Calculated properties

Crystal; Space group; Functional; Result
V₈ZnMg₃O₁₆; C2; hybrid DFT (HSE06); largest magnitude of the magnetisation integrated over one V-centred atomic sphere 1.52 μ_B
C₇H₇NO₅; P2₁/c; r2SCAN+rVV10; "me*[100] 2.2 m_0; electron effective mass me* along the b direction 2.7 m_0"
Bi₃PtBa₃; C2/m; hybrid DFT (HSE06); theoretical band-gap energy (incl. SOC) 0.00 eV
Y₂BaTe₄; Cmcm; r2SCAN+rVV10 shifted to the HSE06 gap; "static refractive index n(0) 2.75; high-frequency dielectric constant ε∞ 7.57; RI at 589 nm 3.10; double refraction at long wavelengths 0.043; Δn at 589 nm 0.069; direct absorption onset at α = 1 μm⁻¹ 1.74 eV"